DFT results

r²SCAN predicts that NaLaO2 (space group I4_1/amd, no. 141) has a volume of 16.4 A^3/atom.

r²SCAN predicts that Ac2PtAg (space group Pmc2_1, no. 26) has a crystallographic density D_x of 10.64 g/cm³, a decomposition energy (negative if stable) of 41 meV per atom, a cohesive energy of 4.65 eV/atom and a DOS at E_F of 0.71 per eV per atom.

vdW-DF-cx predicts that Be2TeSe (space group P-4m2) has a crystallographic density D_x of 4.72 g/cm³ and a decomposition energy (negative if stable) of 37 meV per atom.

r2SCAN+D4 predicts that CuNF (space group P-3m1, no. 164) has a ΔE_f of -0.77 eV/atom.

r2SCAN+rVV10 predicts that BaMgSbF (space group P4/nmm, no. 129) has a crystallographic density D_x of 4.90 g/cm³, a decomposition energy (negative if stable) of -33 meV per atom and a cohesive energy of 4.15 eV/atom.

GGA-PBE predicts that the (10-12) surface of BaCuP (space group P63/mmc) has a surface energy of 0.55 J m-2.

B3LYP-D3(BJ) energies with OrbMol vibrations in transition-state theory predicts that (dimethylamino)trimethylgermane at 130 °C has a base-10 logarithm of the selectivity for oxide of 11.2.

rev-vdW-DF2 predicts that ErSeI (space group Pmmn, no. 59) has a volume of 34.0 A^3/atom.